DFT results

compound, system, theory, remark, bond length averaged over cation layer 1 counting inward from the face toward which the polarization points [angstrom], bond length averaged over cation layer 2 counting inward from the face toward which the polarization points [angstrom], bond length averaged over cation layer 3 counting inward from the face toward which the polarization points [angstrom], bond length averaged over cation layer 4 counting inward from the face toward which the polarization points [angstrom], bond length averaged over cation layer 5 counting inward from the face toward which the polarization points [angstrom], bond length averaged over cation layer 6 counting inward from the face toward which the polarization points [angstrom]
"free-standing Hf0.5Zr0.5O2 slab (parent phase: polar orthorhombic Pca21, orientation: (101), cation layers: 8)", "polar axis c, Hf and Zr in alternate planes, with 1 × (3 O replaced by 2 N) on each face per 37 Å² cell, faces named by its polarization as cut", r2SCAN+rVV10, "not checked against measurements; the film left that phase as it relaxed, and what it became depends on the search", 2.057, 2.149, 2.137, 2.104, 2.107, 2.139